crystal  system  method  remark  integrated s spin density within the atom's PAW sphere [electrons]  n$_{p}$↑ − n$_{p}$↓ within the atomic PAW sphere [electrons]  local d spin magnetization in the PAW sphere [electrons]
amorphous InGaZnO4 (cooled at 3 K/ps)  Zn atom (neighbours O at 1.91, 1.92 and 1.96 Å; nearest metal In at 2.81 Å; 2.18 Å from the defect) at an O vacancy (charge +1; the missing O was bonded to 1 In, 1 Ga and 1 Zn; nearest metals In at 1.8 Å, Ga at 2.2 Å, Zn at 2.2 Å, Zn at 2.8 Å and Ga at 3.0 Å)  r²SCAN  a learned potential made the glass; it may ionize in a larger cell; this form is never the stable one in HSE06  0.027  0.030  0.013